{"compound": "antifluorite lithium selenide", "system": "(110) surface, terminated by Li2Se over Li2Se", "method": "r2SCAN meta-GGA", "directionally averaged tensile surface stress [N/m]": 0.1}
{"compound": "Heusler Rh2CuSn", "space_group": "Fm-3m, no. 225", "system": "(100) surface, terminated by half a plane of Rh over CuSn", "method": "r2SCAN meta-GGA", "directionally averaged tensile surface stress [N/m]": 2.0}
{"compound": "UPdSb", "space_group": "P63/mmc, no. 194", "system": "(10-10) surface, terminated by PdSb over 2 U", "method": "r2SCAN meta-GGA", "directionally averaged tensile surface stress [N/m]": 2.0}
{"compound": "Fe2AlB2", "space_group": "Cmmm, no. 65", "system": "(111) surface, terminated by B over Fe", "method": "r2SCAN meta-GGA", "directionally averaged tensile surface stress [N/m]": 4.2}
{"compound": "Pt3Ge2", "space_group": "Cmcm, no. 63", "system": "(130) surface, terminated by Pt over Ge", "method": "r2SCAN meta-GGA", "directionally averaged tensile surface stress [N/m]": 1.1}
{"compound": "Zr4Co2In4Sn", "space_group": "P2/m, no. 10", "system": "(100) surface, terminated by half a plane of Sn over In", "method": "r2SCAN meta-GGA", "directionally averaged tensile surface stress [N/m]": 1.8}
{"compound": "CuCoF4", "space_group": "Cmmm", "system": "(110) surface, ending in half a plane of Cu over F", "method": "r2SCAN+U", "directionally averaged tensile surface stress [N/m]": 0.0}
{"compound": "CuIn2AsTe2", "space_group": "I-4m2, no. 119", "system": "(116) surface, terminated by Te over CuIn2As", "method": "r2SCAN+rVV10", "directionally averaged tensile surface stress [N/m]": 0.3}
{"compound": "Ba3Si4", "space_group": "P42/mnm, no. 136", "system": "(001) surface, terminated by half a plane of Ba over Ba", "method": "r2SCAN meta-GGA", "directionally averaged tensile surface stress [N/m]": 0.4}
{"compound": "BaAl2Se4", "space_group": "Cccm", "system": "(010) surface, ending in half a plane of Ba over Se", "method": "r2SCAN+rVV10", "directionally averaged tensile surface stress [N/m]": 0.0}
{"compound": "BaMg2Bi2", "space_group": "I4/mmm, no. 139", "system": "(101) surface, terminated by Bi over Mg", "method": "r2SCAN+rVV10", "directionally averaged tensile surface stress [N/m]": 0.2}
{"compound": "MoGe2", "space_group": "Pnma", "system": "(100) surface, ending in Ge over Ge and 2 Mo", "method": "r2SCAN meta-GGA", "directionally averaged tensile surface stress [N/m]": 1.6}
{"compound": "CaAgSb", "space_group": "P63mc", "system": "(11-20) surface, ending in CaAgSb over CaAgSb", "method": "r2SCAN+rVV10", "directionally averaged tensile surface stress [N/m]": 0.4}
{"compound": "CoInTiS3", "space_group": "P21/m", "system": "(10-2) surface, ending in S (out of TiS) over Ti (out of TiS) and InS", "method": "r2SCAN meta-GGA", "directionally averaged tensile surface stress [N/m]": 0.3}
{"compound": "Co2AlSi", "space_group": "Fm-3m", "system": "(110) surface, ending in Co2AlSi over Co2AlSi", "method": "r2SCAN meta-GGA", "directionally averaged tensile surface stress [N/m]": 3.9}
{"compound": "K6HgSe4", "space_group": "P63mc, no. 186", "system": "(11-20) surface, terminated by K over KSe", "method": "r2SCAN+rVV10", "directionally averaged tensile surface stress [N/m]": 0.0}
{"compound": "Sc2RuAu", "space_group": "P4/mmm, no. 123", "system": "(100) surface, terminated by half a plane of RuAu over 2 Sc", "method": "r2SCAN meta-GGA", "directionally averaged tensile surface stress [N/m]": 0.7}
{"compound": "Mn3As2", "space_group": "C2/m, no. 12", "system": "(101) surface, terminated by As over As and 2 Mn", "method": "r2SCAN meta-GGA", "directionally averaged tensile surface stress [N/m]": 1.5}
{"compound": "Ca2Ir2Si", "space_group": "C2/c, no. 15", "system": "(11-1) surface, terminated by Ca over Si", "method": "r2SCAN meta-GGA", "directionally averaged tensile surface stress [N/m]": 0.9}
{"compound": "Y3Ru", "space_group": "Pnma, no. 62", "system": "(010) surface, terminated by Y over YRu", "method": "r2SCAN meta-GGA", "directionally averaged tensile surface stress [N/m]": 1.3}
{"compound": "Cu3Si (tricopper silicide)", "space_group": "I4/mmm, no. 139", "system": "(101) surface, terminated by half a plane of Si over Cu", "method": "r2SCAN meta-GGA", "directionally averaged tensile surface stress [N/m]": 0.5}
{"compound": "SrFe2P2", "space_group": "I4/mmm, no. 139", "system": "(101) surface, terminated by half a plane of Sr over Fe", "method": "r2SCAN meta-GGA", "directionally averaged tensile surface stress [N/m]": -0.3}
{"compound": "Au4SnSb3", "space_group": "Pm-3m, no. 221", "system": "(110) surface, terminated by half a plane of Au2Sb2 over Au2SnSb", "method": "r2SCAN meta-GGA", "directionally averaged tensile surface stress [N/m]": 1.1}
{"compound": "Fe5Ga2B2", "space_group": "Cmce", "system": "(110) surface, ending in half a plane of Fe over Fe and B", "method": "r2SCAN meta-GGA", "directionally averaged tensile surface stress [N/m]": 3.3}
{"compound": "La2Ni2In", "space_group": "Pbam, no. 55", "system": "(010) surface, terminated by La over Ni", "method": "r2SCAN meta-GGA", "directionally averaged tensile surface stress [N/m]": 1.0}
{"compound": "Zn3MnSe4", "space_group": "I-42m", "system": "(102) surface, ending in Zn3MnSe4 over Zn3MnSe4", "method": "r2SCAN meta-GGA", "directionally averaged tensile surface stress [N/m]": 0.2}
{"compound": "MnPdSi", "space_group": "P-62m, no. 189", "system": "(20-21) surface, terminated by half a plane of Pd over MnSi, pattern: 1 of 2 that end so", "method": "r2SCAN meta-GGA", "directionally averaged tensile surface stress [N/m]": 1.7}
{"compound": "SmRuSi", "space_group": "P4/nmm", "system": "(103) surface, ending in Si (out of RuSi) over Sm, Ru (out of RuSi) and RuSi", "method": "r2SCAN meta-GGA", "directionally averaged tensile surface stress [N/m]": -0.1}
{"compound": "Ba2Pd2Ga3", "space_group": "C2/m", "system": "(100) surface, ending in half a plane of Ga over Pd", "method": "r2SCAN meta-GGA", "directionally averaged tensile surface stress [N/m]": 0.3}
{"compound": "CuC2N3", "space_group": "Cmcm", "system": "(100) surface, ending in CuC2N3 over CuC2N3", "method": "r2SCAN+rVV10", "directionally averaged tensile surface stress [N/m]": 0.0}
{"compound": "Mo9Se11", "space_group": "Cmcm, no. 63", "system": "(110) surface, terminated by Se over Mo, 2 Se, Se, 2 Mo and 2 Mo", "method": "r2SCAN meta-GGA", "directionally averaged tensile surface stress [N/m]": 0.2}
{"compound": "LaPdAl2", "space_group": "Cmcm", "system": "(001) surface, ending in Al over LaPd", "method": "r2SCAN meta-GGA", "directionally averaged tensile surface stress [N/m]": 1.4}